Simulation summary

crystal & space group & theory & remark & result & measured \\
\hline
BiLiSe2 & No. 227 & r2SCAN meta-GGA & - & calculated minimum direct band gap 2.01 eV & - \\
Pt2SnO6 & C2/m & HSE06 hybrid DFT & - & calculated minimum direct band gap 2.69 eV; ρ 9.52 g/cc; energy relative to competing phases 30 meV/atom & - \\
Si3PON5 & No. 4 & HSE06 hybrid DFT & - & calculated minimum direct band gap 6.42 eV & - \\
NbTiCuO5 & No. 4 & HSE06 hybrid DFT & - & calculated minimum direct band gap 2.65 eV; calculated SOC-corrected band gap 2.50 eV; ρ 4.27 g/cc; energy relative to competing phases 11 meV/atom & - \\
AlZnNOF6 & No. 62 & HSE06+D3 & - & calculated minimum direct band gap 4.35 eV; ρ 3.25 g/cc; energy relative to competing phases -2 meV/atom & - \\
CuAuSe3S & P21/m & HSE06 hybrid DFT & - & calculated minimum direct band gap 1.13 eV; calculated SOC-corrected band gap 0.56 eV & - \\
MgSb2 & No. 98 & HSE06 hybrid DFT & - & calculated minimum direct band gap 1.31 eV & - \\
Mg12LuLiSe13S & No. 156 & HSE06 hybrid DFT & - & calculated minimum direct band gap 1.60 eV & - \\
CoZnS2 & No. 26 & HSE06 hybrid DFT & - & calculated minimum direct band gap 3.35 eV & - \\
SbIF2 & No. 29 & HSE06 hybrid DFT & - & calculated minimum direct band gap 3.68 eV; calculated SOC-corrected band gap 3.11 eV & - \\
ZrBiYPbO6 & No. 146 & HSE06 hybrid DFT & - & calculated minimum direct band gap 4.16 eV & - \\
Cd4Hg4PoTe7 & No. 216 & r2SCAN+rVV10 & - & calculated minimum direct band gap 0.06 eV & - \\
corundum-type Co2O3 & - & HSE06 hybrid DFT & - & calculated minimum direct band gap 3.80 eV; ρ 6.58 g/cc; energy relative to competing phases 87 meV/atom & Co2O3 (phase not stated): density = 5.18 g/cm³ (288 to 298 K) \\
BiDy3Cs4Se2S6 & No. 166 & HSE06 hybrid DFT & 4f levels left out & calculated minimum direct band gap 3.19 eV & - \\
CsBaAsSe4 & Pnma & HSE06 hybrid DFT & - & calculated minimum direct band gap 1.14 eV & - \\
Hf5Ca2O12 & No. 5 & HSE06 hybrid DFT & - & calculated minimum direct band gap 5.05 eV; calculated SOC-corrected band gap 5.06 eV; ρ 7.82 g/cc; energy relative to competing phases 107 meV/atom & - \\